DFT results

Crystal & Space group & Functional & Average electron effective mass [m₀] \\
\hline
C10H12FNO3 & P21 & r2SCAN+rVV10 & 2.30 \\
PaBiSi2O8 & I-4m2 & r2SCAN & 21.00 \\
CuBaF4 & I4/mcm & r2SCAN & 39.00 \\
SnTlBrF2 & P21/m & r2SCAN+rVV10 & 0.57 \\
C14H10N2NiO4S4 & P-1 & r2SCAN+rVV10 & 1.30 \\
GaRb2F5 & P4/mmm & r2SCAN & 0.58 \\
Mg5Ni3O8 & R-3m & r2SCAN+U & 5.30 \\
C21H14BrClN2 & P-1 & r2SCAN+rVV10 & 6.90 \\
Ga2Se2S & Cc & r2SCAN & 0.23 \\
BiLa3O4Se3 & Amm2 & r2SCAN & 0.31 \\
TiSmO3 & Pnma & r2SCAN+U & 2.70 \\
VCdNaO4 & Cmcm & r2SCAN & 1.40 \\